DFT results

compound & space group & case & theory & calculated max. energy gap near E$_F$ [eV] & calculated occupied-unoccupied gap [eV] \\
\hline
ordered Sc$_{0.625}$Al$_{0.375}$N & P-4 & - & DFT-HSE06 & 3.714 & 3.714 \\
Zn$_2$BeSe$_2$Te & P3m1 & neutral Zn vacancy (next to 4 Se), 24-atom cell & TM & 1.834 & 0.000 \\
Ta$_2$MgN$_4$ & Cmcm & - & PBEsol0 & 1.835 & 1.835 \\
ordered Cd$_{0.5}$Zn$_{0.5}$S & Cm & Ga-on-Cd substitution (site 1 of 2), 1 in 8 & DFT-PBEsol & 1.296 & 0.000 \\